rev-vdW-DF2 predicts that the reaction Ru(hfac)(CO)* → Ru(hfac)* + CO* on Ru(0001) (hfac: hexafluoroacetylacetonate) has a breaking Ru-C bond distance at the TS of 2.48 Å, a magnitude of the imaginary vibrational wavenumber at the saddle point, slab kept rigid of 55 cm-1, a q_Bader(ads) at the TS of -1.30 e and a ZPE correction to Ea,fwd of 0.00 eV.